Calculated properties

B$_2$SeS$_2$ (space group I4$_1$md), at 600 K / r2SCAN / cubic forces at classical thermal displacements percent of harmonic 18 / four phonon percent of heat carrying phonons scattering 5 / tunnelling percent of conductivity 3